Computed values

At the DFT-r2SCAN level, tetragonal NbO(AsO4) (space group P4/n, no. 85) shows a quadrupole coupling size (As) of 26.0 MHz and a highest NQR line (As) of 13.0 MHz. At the r²SCAN+rVV10 level, CuInZrTe3 (space group P21/m) shows a mean Bader basin volume (Cu) of 15.1 Å³, a mean Bader basin volume (In) of 28.6 Å³, a mean Bader basin volume (Zr) of 15.0 Å³ and a mean Bader basin volume (Te) of 36.9 Å³.